Relaxed structures from a DFT study of C on S's site next to a vacancy of W in WS2 (P63/mmc); 2H polytype, at the measured lattice

They can include metastable forms, forms that only their symmetry keeps from distorting, and reference structures, such as a clean host or a free molecule. Many lattices were held, and may come from another functional. Learned potentials proposed many of the starting structures, and made any amorphous part.

A supercell with the defect (1 C, 47 S and 23 W atoms, charge -2), relaxed in r2SCAN:
71
Lattice="-9.459 5.4612 0 -9.459 -5.4612 0 3.153 0 12.323" pbc="T T T"
S -7.88 -4.556 1.526
S -12.611 -1.828 1.523
S -9.456 -1.83 1.52
S -6.303 -1.827 1.522
S -3.154 -1.825 1.523
S -14.19 0.902 1.525
S -11.037 0.904 1.517
S -7.878 0.903 1.517
S -4.728 0.902 1.522
S -1.575 0.898 1.522
S -9.461 3.638 1.516
S -6.306 3.635 1.525
W -9.459 -3.649 3.09
W -6.304 -3.648 3.093
W -14.187 -0.918 3.091
W -11.031 -0.916 3.085
W -7.881 -0.917 3.087
W -4.727 -0.917 3.091
W -1.576 -0.92 3.091
W -12.609 1.814 3.088
W -9.457 1.814 3.079
W -6.304 1.813 3.089
W -3.151 1.811 3.089
W -7.884 4.541 3.088
S -7.883 -4.562 4.658
S -12.606 -1.827 4.653
S -9.458 -1.825 4.653
S -6.307 -1.824 4.657
S -3.151 -1.828 4.661
S -14.184 0.906 4.656
S -11.029 0.905 4.652
S -7.886 0.907 4.65
S -4.728 0.904 4.656
S -1.576 0.9 4.657
S -9.461 3.627 4.653
S -6.307 3.634 4.656
S -14.095 -0.832 7.615
S -9.465 -3.61 7.658
S -6.29 -3.639 7.654
S -10.965 -0.859 7.712
S -4.753 -0.892 7.671
S -1.566 -0.915 7.744
S -7.958 -0.802 7.692
S -6.367 1.833 7.657
S -3.16 1.841 7.655
S -12.393 1.854 7.781
S -7.979 4.391 7.751
C -8.233 3.236 9.104
W -7.92 -4.557 9.187
W -12.609 -1.805 9.229
W -6.335 -1.797 9.217
W -14.135 0.945 9.23
W -4.749 0.939 9.216
W -1.577 0.949 9.234
W -6.166 3.746 9.189
W -9.447 -1.819 9.273
W -3.138 -1.717 9.262
W -8.039 0.998 9.286
W -10.941 0.804 9.436
S -8.107 4.344 10.503
S -9.441 -3.673 10.797
S -6.324 -3.66 10.751
S -7.853 -0.863 10.809
S -4.784 -0.868 10.781
S -14.149 -0.844 10.818
S -1.639 -0.839 10.816
S -3.182 1.834 10.786
S -12.587 1.885 10.821
S -6.31 1.872 10.784
S -11.06 -1.022 10.87
S -9.544 1.703 10.971

A supercell with the defect (1 C, 47 S and 23 W atoms, charge -2), relaxed in HSE06:
71
Lattice="-9.459 5.4612 0 -9.459 -5.4612 0 3.153 0 12.323" pbc="T T T"
S -7.881 -4.556 1.538
S -12.612 -1.827 1.536
S -9.457 -1.829 1.533
S -6.304 -1.826 1.534
S -3.154 -1.825 1.535
S -14.19 0.903 1.536
S -11.037 0.905 1.53
S -7.879 0.903 1.53
S -4.728 0.903 1.535
S -1.576 0.9 1.535
S -9.461 3.638 1.53
S -6.306 3.635 1.538
W -9.459 -3.648 3.09
W -6.305 -3.647 3.093
W -14.187 -0.917 3.092
W -11.032 -0.915 3.086
W -7.881 -0.916 3.087
W -4.728 -0.917 3.09
W -1.577 -0.919 3.092
W -12.61 1.815 3.088
W -9.458 1.814 3.081
W -6.304 1.813 3.09
W -3.151 1.812 3.089
W -7.884 4.542 3.089
S -7.883 -4.56 4.646
S -12.607 -1.826 4.641
S -9.458 -1.824 4.641
S -6.307 -1.824 4.645
S -3.152 -1.828 4.648
S -14.185 0.907 4.644
S -11.03 0.906 4.64
S -7.886 0.907 4.64
S -4.728 0.904 4.645
S -1.576 0.901 4.645
S -9.461 3.628 4.642
S -6.307 3.634 4.645
S -14.088 -0.826 7.624
S -9.464 -3.609 7.672
S -6.293 -3.639 7.671
S -10.961 -0.868 7.72
S -4.759 -0.889 7.678
S -7.96 -0.808 7.702
S -6.365 1.837 7.672
S -3.161 1.841 7.667
S -1.579 -0.908 7.755
S -12.393 1.855 7.794
S -7.979 4.385 7.768
C -8.211 3.229 9.109
W -7.922 -4.561 9.191
W -12.609 -1.805 9.228
W -6.336 -1.794 9.217
W -14.132 0.946 9.231
W -4.751 0.937 9.214
W -1.576 0.957 9.235
W -6.158 3.751 9.19
W -9.446 -1.822 9.277
W -3.147 -1.71 9.259
W -8.035 0.991 9.281
W -10.938 0.786 9.435
S -8.1 4.337 10.494
S -6.323 -3.657 10.739
S -9.441 -3.675 10.79
S -7.851 -0.857 10.8
S -4.789 -0.865 10.771
S -14.139 -0.839 10.808
S -1.652 -0.832 10.805
S -3.185 1.834 10.772
S -12.582 1.889 10.805
S -6.31 1.875 10.766
S -11.061 -1.032 10.862
S -9.551 1.705 10.938

A supercell with the defect (1 C, 47 S and 23 W atoms, charge -2), relaxed in PBEsol:
71
Lattice="-9.459 5.4612 0 -9.459 -5.4612 0 3.153 0 12.323" pbc="T T T"
S -7.88 -4.558 1.521
S -12.611 -1.831 1.52
S -9.455 -1.833 1.516
S -6.301 -1.828 1.517
S -3.153 -1.827 1.519
S -14.186 0.9 1.517
S -11.037 0.902 1.512
S -7.876 0.9 1.512
S -4.726 0.898 1.518
S -1.574 0.898 1.521
S -9.459 3.635 1.513
S -6.304 3.633 1.52
W -9.457 -3.651 3.088
W -6.302 -3.651 3.088
W -14.186 -0.92 3.087
W -11.03 -0.919 3.082
W -7.879 -0.92 3.083
W -4.726 -0.92 3.088
W -1.575 -0.922 3.089
W -12.608 1.811 3.084
W -9.455 1.811 3.075
W -6.302 1.81 3.085
W -3.15 1.809 3.088
W -7.882 4.539 3.084
S -11.029 0.902 4.648
S -7.883 0.903 4.647
S -9.459 3.625 4.649
S -7.881 -4.563 4.655
S -12.605 -1.828 4.652
S -9.456 -1.826 4.651
S -6.305 -1.828 4.654
S -3.148 -1.831 4.659
S -14.183 0.903 4.653
S -4.728 0.902 4.656
S -1.575 0.898 4.657
S -6.305 3.631 4.653
S -14.094 -0.829 7.617
S -9.469 -3.604 7.662
S -6.295 -3.639 7.661
S -10.969 -0.859 7.718
S -4.756 -0.89 7.675
S -7.959 -0.807 7.694
S -6.368 1.837 7.664
S -3.163 1.844 7.656
S -1.567 -0.91 7.752
S -12.405 1.852 7.783
S -7.985 4.389 7.759
C -8.23 3.217 9.108
W -7.924 -4.561 9.191
W -12.612 -1.805 9.233
W -6.34 -1.795 9.22
W -14.138 0.949 9.235
W -4.751 0.944 9.219
W -1.586 0.955 9.237
W -6.164 3.749 9.195
W -9.449 -1.814 9.279
W -3.143 -1.721 9.266
W -8.033 0.99 9.288
W -10.959 0.807 9.438
S -8.125 4.334 10.502
S -9.445 -3.672 10.8
S -6.329 -3.658 10.752
S -7.854 -0.861 10.817
S -4.787 -0.865 10.785
S -14.147 -0.841 10.825
S -1.637 -0.833 10.817
S -3.185 1.836 10.792
S -12.595 1.887 10.827
S -6.311 1.877 10.784
S -11.064 -1.022 10.876
S -9.545 1.707 10.963

A supercell with the defect (1 C, 47 S and 23 W atoms, charge -2), relaxed in RPBE:
71
Lattice="-9.459 5.4612 0 -9.459 -5.4612 0 3.153 0 12.323" pbc="T T T"
S -7.88 -4.558 1.51
S -12.61 -1.829 1.508
S -9.456 -1.832 1.505
S -6.302 -1.828 1.506
S -3.153 -1.827 1.507
S -14.187 0.901 1.509
S -11.036 0.903 1.503
S -7.878 0.901 1.502
S -4.728 0.899 1.506
S -1.574 0.896 1.506
S -9.46 3.635 1.501
S -6.305 3.633 1.51
W -9.458 -3.651 3.091
W -6.303 -3.65 3.094
W -14.186 -0.92 3.093
W -11.03 -0.918 3.088
W -7.881 -0.919 3.089
W -4.726 -0.92 3.092
W -1.575 -0.923 3.094
W -12.608 1.812 3.09
W -9.456 1.812 3.082
W -6.304 1.81 3.091
W -3.15 1.809 3.09
W -7.884 4.539 3.091
S -7.882 -4.563 4.677
S -12.605 -1.829 4.672
S -9.457 -1.827 4.672
S -6.306 -1.827 4.675
S -3.149 -1.83 4.681
S -14.183 0.905 4.675
S -11.028 0.904 4.673
S -7.886 0.905 4.671
S -4.727 0.902 4.675
S -1.576 0.898 4.676
S -9.46 3.624 4.675
S -6.306 3.632 4.675
S -9.468 -3.603 7.637
S -6.292 -3.638 7.635
S -14.098 -0.832 7.597
S -6.372 1.834 7.638
S -3.159 1.843 7.635
S -4.75 -0.89 7.654
S -1.554 -0.921 7.734
S -10.965 -0.847 7.695
S -7.959 -0.801 7.673
S -7.99 4.389 7.733
S -12.394 1.854 7.76
C -8.256 3.224 9.09
W -7.924 -4.557 9.182
W -12.609 -1.803 9.226
W -6.337 -1.797 9.213
W -14.137 0.949 9.227
W -4.75 0.944 9.213
W -1.578 0.95 9.231
W -6.172 3.744 9.186
W -9.45 -1.813 9.271
W -3.136 -1.722 9.262
W -8.035 0.996 9.285
W -10.947 0.818 9.434
S -8.136 4.335 10.499
S -9.443 -3.67 10.811
S -6.329 -3.661 10.764
S -7.852 -0.864 10.825
S -4.783 -0.866 10.795
S -14.155 -0.844 10.832
S -1.63 -0.839 10.827
S -3.181 1.835 10.801
S -12.595 1.886 10.838
S -6.311 1.877 10.797
S -11.063 -1.014 10.885
S -9.537 1.706 10.992
